First-principles data

Compound	System	Method	Change in harmonic wavenumber upon deuteration at the defect's H site [cm⁻¹]	Ratio of harmonic wavenumbers before and after replacing the H atom in the defect with deuterium
diamond cubic Si	defect pair of a substitutional Au impurity and the H interstitial, charge -1, C1 but nearly Cs symmetry, local vibrational mode: the only one, mainly a stretch of Au-H	DFT (r2SCAN)	-559.7	1.411